formula	space group	theory	bulk modulus K [GPa]
NbTi2Sn2S10	C2/m	rVV10	38
Zr3Ir2PdAl3	P-62m	MACE-MPA-0 (machine-learned potential)	160
InBiSe2	Cm	DFT (PBEsol)	35
TaW2	P63/mmc	EAM (force field)	235